DFT results

Compound	System	Theory	Remark	Site-projected moment of Co (Hirshfeld scheme) [Bohr magnetons]	net spin moment [Bohr magnetons]
one Co atom on a free-standing octahedral (1T) HfS2 monolayer missing one S atom from its upper face	where it lands from above	r2SCAN+rVV10	the spin state depends on the k-mesh	1.98	1